Calculated properties

| Formula | Symmetry | System | Functional | Remark | Result |
|---|---|---|---|---|---|
| substitutional Cl on the O site in amorphous In-Zn-O (In:Zn = 1:5) | - | at an O site with original In–O bond lengths of 2.04, 2.08 and 2.13 Å, EF at the CBM, referenced to ½Cl2 and ½O2 | DD-PBE0 | a learned potential made the glass; not checked against measurements; one site in one model | charged-state formation energy (q = +1) 1.31 eV |
| β-Si3N4(0001) with 6.0 NH2 and 6.0 NH per nm² | - | band of the twist of NH2 bonded to Hf and N (mixed with the rock of NH2 bonded to Hf and N; bend of NH bonded to Hf and N; one mode per cell) at the reacting site after the step N-HfCl3* + N2H4 → N-HfCl2(NHNH2)* + HCl (earlier: HfCl4 binds at N-H and loses Cl as HCl), 1.5 nm² cell | r2SCAN+rVV10 | such values missed their lab check in r2SCAN+rVV10; the product may have lower forms | harmonic vibrational frequency 1160 cm^-1; harmonic frequency with H replaced by D 861 cm^-1 |
| dissociation of adsorbed MoOCl4 into adsorbed MoCl4 and O on Si-precovered Mo(321) (5.4 Si atoms per nm²) | - | periodic surface cell of 1.11 square nanometres | harmonic transition-state theory on r2SCAN+rVV10//rev-vdW-DF2 | the same calculation in rev-vdW-DF2 missed its lab check on clean surfaces' barriers; it may split as it lands; the barrier may be too high, as the path starts above the reactants' lowest state; may be too fast, as any rise to the separated fragments isn't counted; further bonds break past the saddle | log10 of the rate constant of the forward reaction in s⁻¹ at 200 °C 7.5; log10 of the rate constant of the forward reaction in s⁻¹ at 300 °C 8.5; log10 of the rate constant of the forward reaction in s⁻¹ at 400 °C 9.2 |
| gaseous Mg(SiMe3)2 | - | name: bis(trimethylsilyl)magnesium | G0W0@ωB97X-D3(BJ)//ωB97X-D3(BJ) | not checked against measurements | binding energy of occupied level 2 counted down from the HOMO, degenerate levels counted once 9.1 eV; binding energy of occupied level 3 counted down from the HOMO, degenerate levels counted once 10.5 eV; binding energy of occupied level 4 counted down from the HOMO, degenerate levels counted once 13.4 eV; binding energy of occupied level 5 counted down from the HOMO, degenerate levels counted once 14.1 eV; binding energy of occupied level 6 counted down from the HOMO, degenerate levels counted once 15.1 eV; binding energy of occupied level 7 counted down from the HOMO, degenerate levels counted once 21.7 eV |
| gaseous TaCl4(OiPr) | - | name: tetrachloro(isopropoxo)tantalum | binary-encounter-Bethe (BEB) theory on G0W0 levels//ωB97X-D3(BJ) | not checked against measurements | total electron-impact ionization cross section Q_ion(100 eV) 27.1 Å²; total electron-impact ionization cross section Q_ion(200 eV) 21.3 Å²; total electron-impact ionization cross section Q_ion(500 eV) 12.4 Å²; total electron-impact ionization cross section Q_ion(1000 eV) 7.47 Å² |
| In-Ga-O in the amorphous phase (In:Ga at. ratio 1:1) | - | In atom (bonded to 5 O; 3.31 Å from the defect) at an O vacancy holding two H (charge +2; as one H on metal and a hydroxyl; the missing O was bonded to 2 In and 2 Ga; nearest metals Ga at 2.0 Å, In at 2.3 Å, Ga at 2.3 Å, In at 3.0 Å and In at 3.3 Å) | HSE06 on r2SCAN geometries | such values missed their lab check, which had only other elements; a learned potential made the glass | indium-115 quadrupolar coupling C_Q -150 MHz |
| gaseous TeCl(NiPr2) | - | name: chloro(diisopropylamido)tellurium | ωB97M-V//ωB97X-D3(BJ) | - | contribution of tellurium 5p atomic orbitals to the molecular orbital holding the excess electron in the relaxed anion 85 %; contribution of chlorine 3p atomic orbitals to the molecular orbital holding the excess electron in the relaxed anion 12 %; root-mean-square orbital radius r_rms of the excess electron (relaxed anion) 1.9 Å |
| wurtzite AlN | P63mc | Cr on Al's site, neutral, 3 unpaired electrons, 1e20 defects/cm³, averaged over directions | r2SCAN + T-matrix and Boltzmann transport | this method missed its lab check; leaves out scattering by the defect's spin or reorientation | LTC at room temperature with the defect modelled solely by its mass difference ΔM 242 W/m-K; lattice thermal conductivity at room temperature with defect scattering from force-constant changes only 173 W/m-K |
| monoclinic HfO2 | - | tantalum at the hafnium position next to aluminum at the hafnium position, charge -1, spin 1/2, about C1 symmetry, nucleus: O with 1 Ta at 2.03 Å and 2 Hf at 2.08 to 2.09 Å, 2.03 Å from the atom with the most spin | HSE | - | ¹⁷O principal hyperfine coupling constant (smallest in magnitude) -5.87 MHz; principal component of A(¹⁷O) with the second-largest magnitude 7.50 MHz; largest-magnitude principal value of the ¹⁷O hyperfine tensor 7.58 MHz; core-polarization contribution to the ¹⁷O isotropic hyperfine coupling constant 1.68 MHz |
| AlI3 on Al/Cu-terminated θ-CuAl2(101) | - | - | r2SCAN+rVV10//rev-vdW-DF2 | the same calculation in rev-vdW-DF2 missed its lab check | adsorption energy E_ads (negative = bound) -2.15 eV; formation energy w.r.t. Al(s) + HI(g) + H2(g) -4.99 eV |
| bare Ge(100), with buckled dimers (p(2×2)) | - | C atom (in C8H24N4Ta; bonded to 3 H and N; one of 8 alike) of the adsorbed product of the step Ta(NMe2)5 → Ta(NMe2)4* + NMe2*, coverage 0.78 per nm² | r2SCAN ΔSCF on r2SCAN+rVV10 geometries | not checked against measurements; the product may have lower forms | shift of the C 1s binding energy relative to C bonded to 3 H and N in gaseous Ta(NMe2)5 0.15 eV; initial-state part of the C 1s shift (relative to C bonded to 3 H and N in gaseous Ta(NMe2)5) 1.74 eV; final-state (screening) part of the C 1s shift (relative to C bonded to 3 H and N in gaseous Ta(NMe2)5) -1.59 eV |
| bixbyite In2O3 | Ia-3 | Er on In's site, C2-symmetric In site, charge +2, no free-carrier scattering | HSE06 (partly with r2SCAN force constants) + T-matrix and Boltzmann transport | the same calculation in r2SCAN missed its lab check on dopants that give free carriers; the defect's scattering is probably a little low | κ_lat(300 K) at a defect concentration of 1×10¹⁷ cm⁻³ 12.8 W/m-K; lattice thermal conductivity at room temperature for a defect concentration of 1 × 10¹⁸ cm⁻³ 12.7 W/m-K; lattice heat conductivity for 1 × 10¹⁹ defects per cubic centimeter at room temperature 12.5 W/m-K; kph (300 K, defect conc. 1e20 cm⁻³) 10.7 W/m-K; lattice part of the thermal conductivity at room temperature with 1 × 10²¹ defects per cm³ 6.47 W/m-K |